First-principles data

We ran r²SCAN on a Zn atom (bonded to 5 O; to 4 O without the defect; 2.70 Å from the defect) at interstitial H (charge -1; as a hydroxyl; nearest metals Zn at 2.4 Å, Ga at 2.4 Å, Zn at 2.7 Å, In at 3.1 Å and In at 3.3 Å) in amorphous InGaZnO4 (a-InGaZnO4) (remark: such values missed their lab check; a learned potential made the glass; metals trap two of the electrons, and in HSE06 such forms are almost never as stable as charge +1; includes a lasting rearrangement of the glass) and found that its ⁶⁷Zn quadrupolar coupling constant C_Q is -28.9 MHz and its asymmetry parameter of the nuclear quadrupole interaction is 0.70.